Simulation summary

[harmonic phonons in HSE06 (as a correction to r²SCAN's)] zincblende Ge₀.₅Si₀.₅: root-mean-square displacement of Ge along one axis at 298 K by HSE06 = 0.0773 Å, mean frequency of Ge's vibrations by HSE06 = 193 cm⁻¹
[harmonic phonons in HSE06 (as a correction to r²SCAN's)] ZnCu₂GeSe₂S₂ (space group Pmn2₁): root-mean-square displacement of Ge along one axis at 298 K by HSE06 = 0.087 Å, mean frequency of Ge's vibrations by HSE06 = 209 cm⁻¹